Calculated properties

According to HSE, the C_Si–Ga_Si center in 4H-carborundum (P6_3mc) (polytype: 4H, defect charge: 0, total spin: 1/2, sites: hexagonal Si and quasi-cubic Si, approx. defect point group: Cs) has a total net spin on carbon atoms of 0.91 electrons, a total net spin on gallium atoms of 0.05 electrons and a total net spin on silicon atoms of 0.04 electrons. At the PBEsol on HSE06 geometries level, the point defect Co_C in cubic diamond (carbon) (net charge -2, spin state S = 3/2, defect symmetry ~Td) shows a total net spin on carbon atoms of 1.42 electrons and a total net spin on cobalt atoms of 1.58 electrons. According to HSE, the C_O–N_O center in monoclinic zirconium(IV) oxide (defect charge +2, S = 1/2, O positions (3 × Zr, d_avg = 2.09 Å) and (3 × Zr, d_avg = 2.09 Å), ~C1 point symmetry) has a total net spin on carbon atoms of 0.38 electrons, a total net spin on nitrogen atoms of 0.20 electrons, a total net spin on oxygen atoms of 0.14 electrons and a total net spin on zirconium atoms of 0.27 electrons.